Calculated properties

BaTi(PO4)2 (C2/m)
functional: r2SCAN meta-GGA
density: 3.74 g cm⁻³
decomposition energy (negative if stable): -33 meV per atom
atomization energy per atom: 5.99 eV per atom